{"compound": "monoclinic Au3CuSn4", "space_group": "C2/m", "method": "PET-OMAD-S (machine-learned potential)", "compression modulus [GPa]": 85}
{"compound": "tetragonal GeSi2N4", "space_group": "I-42d", "method": "HSE06@PBE", "computed max. energy gap near E_F [eV]": 4.829, "computed HOMO-LUMO gap [eV]": 4.829}
{"compound": "rhombohedral Al2SeS", "space_group": "R3m", "system": "neutral S_i defect, 28-atom cell, chemical potentials of the pure elements", "method": "PBEsol+D3", "remark": "doubtful: it includes the strain energy of another functional's geometry", "formation energy [eV]": -1.1}
{"compound": "orthorhombic Ti2ZnSi (110) surface", "space_group": "Pmmm", "system": "4.5 Å slab", "method": "GGA-PBEsol", "D(E) averaged from about 0.2 eV below to about 0.2 eV above E_F [states/eV per atom]": 1.207}